Crystal & Symmetry & Case & Functional & Remark & Result & measured \\
\hline
Ga$_{2}$PSb & P$\bar{4}$m2, No. 115 & - & SevenNet-l3i5 (machine-learned potential) & - & enthalpy of formation -0.23 eV per atom & - \\
Bi2Mn2O3Se2 & I4/mmm & +3% uniaxial strain along [100], other dimensions held & PBE & not the ground state & theoretical electronic band gap 0.00 eV & - \\
HgAl$_{2}$Te$_{4}$ & I$\bar{4}$, No. 82 & at p = 1 GPa & PBEsol & - & cell length a 6.053 Å; length of lattice vector c 11.70 Å; mass density 5.925 g/cm^3; average distance from each atom to its closest neighbor 2.647 Å; shortest center-to-vertex distance in the Te coordination polyhedron 2.619 Å; maximum distance from Te to its first-shell neighbors 2.802 Å & HgAl2Te4 (defect chalcopyrite (uncertain), I-4) at ambient pressure: a = 6.004, c = 12.11 Å (298 K), density 5.81 g/cm³ \\
GaAlN2O8 & C2 & +1.6% biaxial strain in the (001) plane, other dimensions held & SevenNet-0 (machine-learned potential) & - & strain energy per atom 1.134 meV atom⁻¹; average in-plane stress (σ$_{xx}$ + σ$_{yy}$)/2 (tensile > 0) 0.978 GPa & - \\
TaSi3C4 & P3m1 & - & PBEsol & - & cell length a 3.138 Å; length of lattice vector c 21.14 Å; mass density 5.770 g/cm^3; average distance from each atom to its closest neighbor 1.928 Å & - \\
TiWCN & Pmm2, No. 25 & - & PET-MAD-S 1.6 (machine-learned potential) & - & enthalpy of formation -0.76 eV per atom & - \\
SnO & - & sheet, uniaxial strain of +4.8% parallel to the shortest primitive vector, no Poisson relaxation & PBE & - & ionization potential (IP) 5.23 eV & - \\
WO3 & Pm-3m & +1% biaxial strain in the (001) plane & PET-OMAD-S (machine-learned potential) & - & lowest zone-center optical phonon frequency (negative if imaginary) -245.7 cm^-1 & - \\